{"compound": "rock-salt calcium selenide", "system": "vacancy-mediated Ca self-diffusion, ion charge: 2, path: the easiest", "method": "r2SCAN+rVV10 on a learned potential's paths", "E_mig [eV]": 1.81}
{"compound": "ZrCl3", "space_group": "C2/m", "method": "HSE", "calculated electronic band gap of a single layer [eV]": 1.36}
{"compound": "orthorhombic SrMg2Ir", "space_group": "Cmcm, No. 63", "system": "(010) surface, outermost layer Sr, subsurface 2 Mg", "method": "r²SCAN", "change in distance of the outermost Sr atoms from the slab midplane on relaxation [Å]": -0.07}
{"compound": "tetragonal IrAu4Zn5", "space_group": "P4/mmm, No. 123", "system": "(001) surface, outermost layer a half-occupied layer of Zn, subsurface Au, Zn, Au, Zn and Ir", "method": "r²SCAN", "change in distance of the outermost Zn atoms from the slab midplane on relaxation [Å]": -0.28}
{"compound": "ScGa7N8", "space_group": "Cm", "system": "N vacancy, site 2a at 0.76 0 0.65", "method": "HSE", "remark": "further charges may be stable", "PL FWHM (300 K, electron capture, initial charge +2) [eV]": 0.55}
{"compound": "monoclinic Bi6ZnO8(SO4)2", "space_group": "C2, No. 5", "system": "(20-1) surface, outermost layer Bi, subsurface Bi and O, from the bulk band edges", "method": "HSE", "VBM depth below vacuum [eV]": 5.03}
{"compound": "Cd3Se2S", "space_group": "Cc", "system": "Se vacancy, site 4a at 0.38 0.08 0.13", "method": "HSE", "E(0/+2) - E_VBM [eV]": 1.24, "E_CBM - E(0/+2) [eV]": 0.45}
{"compound": "rhombohedral SrCaTeSe", "space_group": "R3m, No. 160", "system": "Dy-on-Ca substitution (Dy_Ca), Δμ at the growth limit of lowest defect ΔHf", "method": "r2SCAN+rVV10 with HSE06 band edges", "charge-state +1 formation energy (EF at the VB maximum) [eV]": -1.85, "charge-state 0 formation energy (EF at the VB maximum) [eV]": 0.52}
{"compound": "monoclinic Zr2CoP", "space_group": "P21/m, No. 11", "system": "(100) surface, outermost layer P, subsurface Zr", "method": "r²SCAN", "μ_loc (topmost Co atoms) [μ_B]": 0.04}
{"compound": "A15 Mo3Al", "space_group": "Pm-3n, No. 223", "system": "dilute limit of Se doping", "method": "r²SCAN", "remark": "it replaces Al; with a chemical potential of -1.03 eV for the replaced atom", "solution enthalpy referenced to the pure solute element [eV]": 0.81}
{"compound": "cuprite cuprous oxide", "system": "Mg–vacancy defect pair (Mg_Cu–v_O)", "method": "HSE", "total magnetization for charge state q = -1 [μ_B]": 0}
{"compound": "Heusler ScPd2Al", "space_group": "Fm-3m", "system": "(111) surface, ending in half a plane of Al over Pd", "method": "r²SCAN", "change in distance of the outermost Al atoms from the slab midplane on relaxation [Å]": -0.29}
{"compound": "orthorhombic CrNiB3", "space_group": "Cmcm, No. 63", "system": "(100) surface, outermost layer CrNiB3, subsurface CrNiB3", "method": "r²SCAN", "surface energy γ [J m-2]": 2.82}
{"compound": "rhombohedral SnAs2Se4", "space_group": "R-3m, No. 166", "method": "r2SCAN+rVV10", "exfoliation energy [meV/Å^2]": 20.6, "energy of exfoliation [meV/atom]": 38, "single-layer ionisation potential [eV]": 5.29}
{"compound": "monoclinic NbNiTe2", "space_group": "P21/c, No. 14", "method": "r2SCAN+rVV10", "bulk interlayer spacing [Å]": 7.32, "shortest interatomic distance between layers [Å]": 3.89}
{"compound": "orthorhombic Ta2C (tantalum hemicarbide)", "space_group": "Pnnm, No. 58", "system": "(010) surface, outermost layer Ta, subsurface C", "method": "r²SCAN", "WF [eV]": 3.74}
{"compound": "aragonite-type praseodymium borate", "system": "Ge-on-B substitution (Ge_B), Δμ at the growth limit of lowest defect ΔHf", "method": "r2SCAN with HSE06 band edges", "remark": "further charges may be stable", "formation energy with the Fermi level at midgap [eV]": 2.64}
{"compound": "monoclinic Mg(BF4)F", "space_group": "C2/c, No. 15", "system": "(010) surface, outermost layer 2 F, subsurface B, from the bulk band edges", "method": "HSE", "VBM depth below vacuum [eV]": 11.60}
{"compound": "tetragonal Y5Ni2Bi", "space_group": "I4/mcm, No. 140", "system": "(101) surface, outermost layer Y, subsurface Y and Ni", "method": "r²SCAN", "WF [eV]": 2.64}
{"compound": "Mg2(BO3)F", "space_group": "Pnma", "system": "F on O's site, site 4c at 0.03 0.25 0.86", "method": "r2SCAN with HSE06 band edges", "zero-phonon energy for hole capture at a centre of charge -1 [eV]": 4.42, "structural relaxation energy after a defect of charge -1 captures a hole [eV]": 2.30, "⟨ħω⟩ (h⁺ capture, initial q = -1) [meV]": 98, "lower bound on the electron–phonon coupling strength (Huang–Rhys S) for hole capture at defect charge -1": 23.5, "classical nonradiative hole-trapping barrier (defect charge -1 before capture) [eV]": 0.49, "peak photon energy emitted if hole capture by the -1 charge state is radiative [eV]": 2.13}
{"compound": "triclinic C12H12Dy2N2O16", "space_group": "P-1, No. 2", "system": "(101) surface, outermost layer a half-occupied layer of H, subsurface O, from the bulk band edges", "method": "r2SCAN+rVV10", "remark": "4f levels left out", "conduction band minimum below the vacuum level [eV]": 3.38}
{"compound": "baddeleyite (zirconia)", "system": "Si–Ti defect pair (Si_Zr–Ti_Zr)", "method": "HSE", "remark": "the host may rearrange around Si_Zr–Ti_Zr(+3); the host may rearrange around Ti_Zr(+2)", "pair binding energy (positive = bound) for Fermi level at the host's own trapped hole's level [eV]": 0.39}
{"compound": "monoclinic ordered GeTe0.2Se0.8", "space_group": "C2/m, No. 12", "system": "(510) surface, outermost layer Ge5TeSe4, subsurface Ge5TeSe4, from the bulk band edges", "method": "r²SCAN", "conduction band minimum below the vacuum level [eV]": 4.11}
{"compound": "wollastonite (calcium metasilicate)", "space_group": "P-1, No. 2", "system": "C-on-O substitution (C_O), lattice site 2i, frac. coords [0.27, 0.32, 0.28]", "method": "r2SCAN with HSE06 band edges", "no. of unpaired e⁻ (charge +4)": 0.00, "no. of unpaired e⁻ (charge +3)": 1, "no. of unpaired e⁻ (charge +2)": 0.00, "no. of unpaired e⁻ (charge +1)": 1, "no. of unpaired e⁻ (charge 0)": 2, "no. of unpaired e⁻ (charge -1)": 1}
{"compound": "orthorhombic SrO2 (strontium peroxide)", "space_group": "Pnma, No. 62", "system": "(010) surface, outermost layer SrO2, subsurface SrO2", "method": "r²SCAN", "change in distance of the outermost Sr atoms from the slab midplane on relaxation [Å]": -0.08, "change in distance of the outermost O atoms from the slab midplane on relaxation [Å]": -0.02}
{"compound": "orthorhombic Sc5Mg4Pd2", "space_group": "Pbam, No. 55", "method": "r²SCAN", "E_f [eV atom⁻¹]": -0.39}
{"compound": "cubic Lu3Al5O12 (LuAG)", "space_group": "Ia-3d, No. 230", "system": "missing O atom (v_O)", "method": "r2SCAN with HSE06 band edges", "remark": "further charges may be stable", "no. of unpaired e⁻ (charge +2)": 0.00, "no. of unpaired e⁻ (charge +1)": 1, "no. of unpaired e⁻ (charge 0)": 0.00}
{"compound": "M-type holmium tantalate", "system": "native Ho interstitial (Ho_i)", "method": "r2SCAN with HSE06 band edges", "full width at half maximum of the emission band at 300 K for hole capture at charge +2 [eV]": 0.50}
{"compound": "tetragonal Ge3O4", "space_group": "P42/mbc, No. 135", "system": "missing Ge atom (v_Ge), 8h site at (0.15, 0.17, 0), under the most favorable growth conditions for the defect", "method": "r2SCAN with HSE06 band edges", "remark": "further charges may be stable", "charge-state -2 formation energy (EF at the VB maximum) [eV]": 3.95}
{"compound": "orthorhombic Ba2MnS3", "space_group": "Pnma, No. 62", "system": "(001) surface, outermost layer Mn, subsurface S, from the bulk band edges", "method": "HSE", "conduction band minimum below the vacuum level [eV]": 2.68}
{"compound": "rhombohedral Sr7Nb6O21", "space_group": "R-3, No. 148", "system": "(0001) surface, outermost layer Sr, subsurface 3 O", "method": "r²SCAN", "surface energy γ [J m-2]": 0.78}
{"compound": "trigonal Mo2C (dimolybdenum carbide)", "space_group": "P-31m, No. 162", "system": "dilute limit of Cr doping", "method": "r²SCAN", "remark": "it replaces Mo; with a chemical potential of -0.02 eV for the replaced atom", "solution enthalpy referenced to the pure solute element [eV]": 0.28}